| Crystal | Case | Functional | Remark | Highest temperature of the ALD window (scanned from 50 to 400 °C) [°C] |
|---|---|---|---|---|
| thermal ALD of iridium films on the Ir(100) substrate by sequential exposures to [Ir(acac)3] and H$_2$O | doses: 10 Pa for 2 s then 100 Pa for 10 s, with 5 s purges, acac: acetylacetonate | a mean-field microkinetic model on r2SCAN+rVV10//rev-vdW-DF2 (worse than guessing on published processes) | this model missed its lab check; the model has no sink for the precursor's carbon, so any that stays limits growth; no sign that the precursor is stable; saturation is unsure, as dense layers rebuild the surface | 400 |
| rhodium deposition on Rh(211) by thermal ALD cycles of an (EtCp)Rh(chd) dose, exposure to O$_2$ and a final H$_2$ step | doses: 10 Pa for 2 s then 100 Pa for 10 s then 100 Pa for 10 s, with 5 s purges, chd: 1,3-cyclohexadiene | a mean-field microkinetic model on rev-vdW-DF2 (worse than guessing on published processes) | this model missed its lab check; every site acts as a step edge in the model; the precursor already loosens a ligand as it lands; the model has no sink for the precursor's carbon, so any that stays limits growth; no sign that the precursor is stable; saturation is unsure, as dense layers rebuild the surface; the precursor may go on decomposing, so the real window may end far lower; the film may be impure | 400 |
| thermal ALD of Ni on Ni(111) from Ni(tmeda)Cl2, then N2H4 | doses: 10 Pa for 2 s then 100 Pa for 10 s, with 5 s purges, tmeda: tetramethylethylenediamine | a mean-field microkinetic model on rev-vdW-DF2 (worse than guessing on published processes) | this model missed its lab check; the model has no sink for the precursor's carbon, so any that stays limits growth; no sign that the precursor is stable; saturation is unsure, as dense layers rebuild the surface; the film may be impure | 400 |
| thermal ALD of Pt on Pt(111) from Pt(acac)2, then NH3 | doses: 10 Pa for 2 s then 100 Pa for 10 s, with 5 s purges, acac: acetylacetonate | a mean-field microkinetic model on r2SCAN+rVV10//rev-vdW-DF2 (worse than guessing on published processes) | this model missed its lab check; the model has no sink for the precursor's carbon, so any that stays limits growth; no sign that the precursor is stable | 400 |